Computed values

r2SCAN+rVV10 gives triclinic CuC$_{6}$H$_{8}$O$_{4}$·2H$_{2}$O (space group #2) a depth of the other spin channel's band edge below the valence band maximum of 0.37 eV and an opposite-spin conduction band edge above the CBM of 3.08 eV.
r²SCAN gives tetragonal vanadium antimonate (space group #109) a depth of the other spin channel's band edge below the valence band maximum of 2.30 eV and an opposite-spin conduction band edge above the CBM of 0.26 eV.
r2SCAN+U+rVV10 predicts that trigonal KNiAsCl$_{6}$ (space group #149) has a depth of the other spin channel's band edge below the valence band maximum of 0.07 eV and an opposite-spin conduction band edge above the CBM of 0.82 eV.
r2SCAN+U gives monoclinic Li$_{3}$V$_{5}$O$_{8}$ (space group #12) a depth of the other spin channel's band edge below the valence band maximum of 0.01 eV and an opposite-spin conduction band edge above the CBM of 0.09 eV.
r2SCAN+U predicts that monoclinic Li$_{4}$MnTiO$_{6}$ (space group #5) has a depth of the other spin channel's band edge below the valence band maximum of 0.15 eV and an opposite-spin conduction band edge above the CBM of 0.52 eV.
r2SCAN+U gives tetragonal CuCoMnO$_{4}$ (space group #91) a depth of the other spin channel's band edge below the valence band maximum of 0.28 eV and an opposite-spin conduction band edge above the CBM of 0.89 eV.
r2SCAN+rVV10 gives monoclinic UIBr$_{6}$ (space group #12) a depth of the other spin channel's band edge below the valence band maximum of 0.11 eV and an opposite-spin conduction band edge above the CBM of 0.31 eV.
r2SCAN+U+rVV10 gives orthorhombic ScCrO$_{2}$Br$_{2}$ (space group #25) a depth of the other spin channel's band edge below the valence band maximum of 0.49 eV and an opposite-spin conduction band edge above the CBM of 1.25 eV.
r2SCAN+rVV10 gives monoclinic C$_{4}$H$_{10}$Cl$_{2}$N$_{2}$NiO$_{2}$ (space group #14) a depth of the other spin channel's band edge below the valence band maximum of 0.05 eV and an opposite-spin conduction band edge above the CBM of 1.81 eV.
r2SCAN+rVV10 gives orthorhombic Cs$_{2}$EuCl$_{5}$ (space group #62) a depth of the other spin channel's band edge below the valence band maximum of 0.29 eV and an opposite-spin conduction band edge above the CBM of 4.00 eV.
r2SCAN+rVV10 predicts that rhombohedral Tl$_{3}$Np$_{3}$ZrS$_{8}$ (space group #166) has a depth of the other spin channel's band edge below the valence band maximum of 1.47 eV and an opposite-spin conduction band edge above the CBM of 0.35 eV.
r2SCAN+U predicts that trigonal NaBaNpBr$_{6}$ (space group #163) has a depth of the other spin channel's band edge below the valence band maximum of 1.54 eV and an opposite-spin conduction band edge above the CBM of 0.78 eV.